Simulation summary

- KF in Fm-3m: PBE0 T_Debye 329 K [experiment: Debye temperature 335 K (from measurements near half the Debye temperature)]